{"compound": "SrZnAsF", "space_group": "P4/nmm", "system": "self-trapped hole", "method": "r2SCAN", "remark": "no self-trapped carrier was found", "EST [eV]": 0.00}
{"compound": "La2SiO4Se", "space_group": "Pbcm", "system": "Se on O's site, site 8e at 0.45 0.23 0.62, in the growth that favours it most", "method": "r2SCAN with HSE06 band edges", "remark": "further charges may be stable", "ΔHf (EF = E_VBM + Eg/2) [eV]": 2.71}
{"compound": "trigonal lithium hexathiohypodiphosphate", "space_group": "P3̄m1, trigonal", "system": "F substitutional on S, site 6i at 0.44 0.56 0.75", "method": "HSE06", "trap level Et − Ev (+/-) [eV]": 1.66, "trap depth Ec − Et (+/-) [eV]": 2.07}
{"compound": "c-boron nitride", "system": "complex formed by a Be substitutional on B and a Be substitutional on B", "method": "HSE06", "remark": "a level of Be_B–Be_B(0) may be missing", "trap level Et − Ev (0/-) [eV]": 0.25, "trap depth Ec − Et (0/-) [eV]": 5.54}
{"compound": "rhombohedral Mg2 P2 Se6", "space_group": "R3̄, rhombohedral", "system": "Mg vacancy, in the growth that favours it most", "method": "r2SCAN+rVV10 with HSE06 band edges", "remark": "further charges may be stable", "formation energy (charge +1, Fermi level at VBM) [eV]": 1.35, "formation energy (charge 0, Fermi level at VBM) [eV]": 1.63, "formation energy (charge -2, Fermi level at VBM) [eV]": 3.35}
{"compound": "rhombohedral barium bismuthate", "method": "r2SCAN", "energy above hull (E_hull) [meV/atom]": 0.0, "atomization energy per atom [eV atom⁻¹]": 4.56, "density ρ [g/cc]": 7.90, "formation energy per atom including spin-orbit coupling [eV atom⁻¹]": -1.896, "experiment": "BaBiO3 (orthorhombic): density = 7.88 g/cm³"}
{"compound": "monoclinic Au1 Ba3 Cu1", "space_group": "C2/m, monoclinic", "method": "r2SCAN+rVV10", "area-normalized exfoliation energy [meV Å⁻²]": 39.0, "exfoliation energy [meV/atom]": 207, "N(EF) of the monolayer [per eV per atom]": 0.83, "work function of the layer [eV]": 2.64, "vertical distance between the top and bottom atoms of a layer [Å]": 4.17}
{"compound": "Na4CoO4", "space_group": "P-1", "system": "(10-1) surface, ending in Na over NaO", "method": "r2SCAN+U", "out-of-plane displacement of outer sodium atoms (positive away from the slab centre) [Å]": -0.83}
{"compound": "luzonite-type In3GaAs4", "space_group": "P-43m", "system": "interstitial As", "method": "HSE06", "trap level Et − Ev (+/0) [eV]": 0.58, "trap depth Ec − Et (+/0) [eV]": 0.00}
{"compound": "monoclinic ordered Ge₀.₄₃₇₅Si₀.₅₆₂₅", "space_group": "Pm, monoclinic", "system": "H interstitial, in the growth that favours it most", "method": "r2SCAN with HSE06 band edges", "ΔHf (EF = E_VBM + Eg/2) [eV]": 2.23}
{"compound": "orthorhombic As1 O5 Sb1", "space_group": "P2₁2₁2₁, orthorhombic", "system": "O vacancy, site 4a at 0.19 0.02 0.81", "method": "HSE06", "trap level Et − Ev (2+/0) [eV]": 2.21, "trap depth Ec − Et (2+/0) [eV]": 1.76, "trap level Et − Ev (0/-) [eV]": 3.65, "trap depth Ec − Et (0/-) [eV]": 0.32}
{"compound": "Zr6CO", "space_group": "P-31c", "system": "(10-11) surface, ending in Zr over Zr", "method": "r2SCAN", "work function Φ [eV]": 3.29}